DFT results

An O atom (neighbours Ga at 1.81 Å (which has 4 O), Ga at 1.87 Å (3 O), Ga at 2.12 Å (5 O); 3.41 Å from the defect) at an O vacancy holding one H (charge 0; as H on metal; the missing O was bonded to 2 Ga and 2 Zn; nearest metals Zn at 1.8 Å, Ga at 1.9 Å, Ga at 2.0 Å, Zn at 2.2 Å and Ga at 3.3 Å) in non-crystalline Ga-Zn oxide of metal composition Ga:Zn = 5:1 was studied in HSE06 on r2SCAN geometries (remark: a learned potential made the glass; it may ionize in a larger cell; this form is never the stable one in HSE06), where its l = 0 component of the spin population in the atom's PAW augmentation sphere equals 0.011 electrons and its p component of the local spin magnetization in the PAW sphere equals 0.037 electrons.
An In atom (neighbours O at 2.09, 2.09, 2.16, 2.24, 2.24 and 2.29 Å; nearest metal Ga at 3.02 Å; 4.97 Å from the defect) at an O vacancy with one H 2.3 Å away (charge 0; as H on metal; the missing O was bonded to 1 Ga and 2 Zn; the metals nearest to the vacant site are Ga at 1.7 Å, Zn at 1.8 Å, Zn at 2.2 Å, Zn at 2.6 Å and Ga at 3.2 Å) in amorphous In-Ga-Zn-O (In:Ga:Zn = 1:3:6) was studied in DFT (r2SCAN) (remark: a learned potential made the glass; this form is never the stable one in HSE06), where its l = 0 component of the spin population in the atom's PAW augmentation sphere equals 0.003 electrons, its p component of the local spin magnetization in the PAW sphere equals 0.002 electrons and its d-orbital spin population in the atom's PAW sphere equals 0.001 electrons.
An In atom (neighbours O at 2.06, 2.12, 2.14 and 2.37 Å; nearest metal Zn at 2.80 Å; 1.93 Å from the defect) with the most spin in its sphere at an O vacancy with one H 3.1 Å away (charge 0; as H on metal; the missing O was bonded to 2 Ga and 1 Zn; the metals nearest to the vacant site are In at 1.9 Å, Zn at 2.2 Å, Ga at 2.7 Å, In at 3.0 Å and Ga at 3.1 Å) in amorphous In-Ga-Zn-O (In:Ga:Zn = 1:1:2) was studied in DFT (r2SCAN) (remark: a learned potential made the glass; it may ionize in a larger cell; this form is never the stable one in HSE06), where its l = 0 component of the spin population in the atom's PAW augmentation sphere equals 0.126 electrons, its p component of the local spin magnetization in the PAW sphere equals 0.073 electrons and its d-orbital spin population in the atom's PAW sphere equals 0.007 electrons.
An In atom (neighbours O at 2.03, 2.05, 2.07 and 2.07 Å; nearest metal Ga at 3.15 Å; 4.77 Å from the defect) at an O vacancy (charge +1; the missing O was bonded to 3 Ga; nearest metals Ga at 1.8 Å, Ga at 2.1 Å, Ga at 3.0 Å, Zn at 3.1 Å and Ga at 3.5 Å) in amorphous In-Ga-Zn-O (In:Ga:Zn = 1:4:1) was studied in HSE06 on r2SCAN geometries (remark: a learned potential made the glass; this form is never the stable one in HSE06), where its l = 0 component of the spin population in the atom's PAW augmentation sphere equals 0.006 electrons, its p component of the local spin magnetization in the PAW sphere equals 0.003 electrons and its d-orbital spin population in the atom's PAW sphere equals 0.000 electrons.